First-principles data

PBEsol (partly with r²SCAN force constants) + T-matrix and Boltzmann transport predicts that substitutional In on the C site (In$_{C}$) in 4H-CSi (4H, C(h) site, charge state +1, 2 unpaired electrons, free-carrier scattering neglected, directionally averaged) (remark: the same calculation in r2SCAN missed its lab check on dopants that give free carriers; the defect's scattering is probably a little low; leaves out scattering by the defect's spin or reorientation; from a small supercell, whose images affect the defect strongly; sensitive to a small gap between the defect's levels) has a concentration of defects at which the phonon thermal conductivity at 300 K falls by 10% of 1.6e+18 cm⁻³ and a concentration of defects at which the phonon thermal conductivity at 300 K falls by 50% of 2.4e+19 cm⁻³.